Calculated properties

formula	space group	system	functional	remark	result
gallium zinc oxide (amorphous, 5 Ga per 1 Zn)	-	O atom (bonded to 2 Ga and 1 Zn; 3.43 Å from the defect) at interstitial H (charge -1; as a hydroxyl; nearest metals Ga at 2.2 Å, Zn at 2.5 Å, Ga at 2.5 Å, Ga at 2.7 Å and Ga at 3.1 Å)	HSE06 on r2SCAN geometries	such values missed their lab check; a learned potential made the glass; metals trap two of the electrons; includes a lasting rearrangement of the glass	¹⁷O QCC (C_Q) 5.60 MHz
Se-substituted InSb (F-43m, 6.25% Se occupancy on the Sb site, 9.0×10²⁰ cm⁻³)	-	periodic array of neutral dopants, at the undoped r2SCAN+rVV10 lattice, no spin-orbit coupling	TASK on r2SCAN geometries	not checked against measurements	free-electron-to-donor ratio n/ND 1
SiH(SiH₃)(OH)-H dissolved in H2O	-	before any attack on the bond shown by the dash	B3LYP-D4/C-PCM	-	distance between the central Si and the leaving H 1.489 Å
gaseous Zr(tBu)(OMe)3	-	name: (tert-butyl)trimethoxozirconium	ωB97M-V//ωB97X-D3(BJ)	-	C 2p character of the orbital vacated on vertical ionization 55 %; H 1s character of the orbital vacated on vertical ionization 17 %; Zr 4d character of the orbital vacated on vertical ionization 16 %; hole-orbital RMS radius (vertical ionisation) 1.8 Å
3C-silicon carbide	F4̄3m, cubic	F substitutional on C, charge +2, 1 unpaired electron, no free-carrier scattering	r2SCAN + T-matrix and Boltzmann transport	this method missed its lab check on dopants that give free carriers; the defect's scattering is probably a little low; leaves out scattering by the defect's spin or reorientation; may not be converged in the phonon mesh; rough, as an atom is too loosely held to be harmonic	defect concentration nd that lowers κL by 10% at 300 K 2.8e+18 per cm³; defect concentration nd that lowers κL by 50% at 300 K 3.8e+19 per cm³
theta-alumina	-	pair made of an O monovacancy and a Ga substitutional on Al, charge -1, spin 1/2, on the Al site with 4 O at a mean 1.77 Å and the O site with 3 Al at a mean 1.79 Å, about C1 symmetry, nucleus: O with 4 Al at 1.79 to 2.03 Å, 2.03 Å from the atom with the most spin	r2SCAN on HSE06 geometries	in a test radical the isotropic part was over 25% off the all-electron value	a_iso(¹⁷O) -66.3 MHz; ¹⁷O anisotropic hfi parameter (A∥ − a)/2 -5.76 MHz
reduced-density amorphous InGaZnO₄ (ρ = 5.53 g cm⁻³)	-	O vacancy with one H 2.4 Å away (charge 0; as H on metal; the missing O was bonded to 2 In and 1 Zn; the metals nearest to the vacant site are In at 1.9 Å, In at 2.3 Å, Zn at 2.4 Å, In at 3.2 Å and Zn at 3.3 Å)	LAK on r2SCAN geometries	not checked against measurements; a learned potential made the glass; this form is never the stable one in HSE06	square root of the second central moment of the full EPR spectrum due to In, Ga and H hyperfine interactions 496.3 mT; RMS field spread σB of the whole In, Ga and H EPR hyperfine pattern about its center of gravity (largest single-nucleus contribution excluded) 27.1 mT; spin-density participation ratio normalised to a cell of about 170 atoms 0.029
AlMeCl2 adsorbed on Si(111), with one H on each top Si atom	-	coverage 0.87 per nm², intact	r2SCAN+rVV10	not checked against measurements; counts from the monomer, though the vapour can be largely dimers	electronic adsorption energy ΔE_ads, exothermic negative -0.51 eV
alpha-gallium oxide	-	Zn interstitial, charge +2	HSE06 (partly with r2SCAN force constants) + T-matrix	not checked against measurements; the defect's scattering is probably a little low; a charged defect's resonance can depend on the cell's size	lowest resonance frequency in phonon scattering from the phase shifts, including broad resonances 3.0 THz
monoclinic ZrO2	P21/c	F on O's site next to F on O's site, charge +1, spin 1/2, on the O site with 3 Zr at a mean 2.09 Å and the O site with 3 Zr at a mean 2.09 Å, about C1 symmetry, nucleus: Zr with 7 O at 2.07 to 2.30 Å, 3.33 Å from the atom with the most spin	hybrid DFT (HSE06)	-	Voronoi atomic spin population ρ 0.043 electrons; l = 0 projected spin population in the atom's PAW sphere 0.003 electrons; Nd↑ − Nd↓ in the atom's PAW sphere 0.029 electrons
a-InGaZnO (In:Ga:Zn = 2:1:3)	-	O atom (neighbours Zn at 1.92 Å (which has 4 O), Zn at 2.01 Å (5 O), In at 2.03 Å (6 O), In at 2.54 Å (5 O)), defect-free, quenched sample 4, 1 eV broadening, energy scale calibrated to ZnO's measured peak	LAK with a full core hole on r2SCAN geometries	not checked against measurements; a learned potential made the glass	O K-edge absorption cross section at the 1st of 3 peaks 0.93 Mb; absolute height of the 2nd of 3 peaks in the oxygen K-edge absorption spectrum 0.81 Mb; photoabsorption cross-section σ at the 3rd of 3 O K-edge peaks 0.48 Mb
aqueous cleavage of the Si-Si bond of SiH2-SiH2 in the ring SiH2(SiH2)4 (a cluster model of amorphous silicon) by water	-	3 further explicit waters, in pure water, direct path with no adduct	r2SCAN-D4/SMD//B3LYP-D4	this method missed its lab check	maximum Gibbs energy rise from the reactants or any minimum to a later transition state at 25 °C 109.1 kJ/mol; lg(k/s⁻¹) per bond from Eyring theory in pure H2O at 25 °C -6.3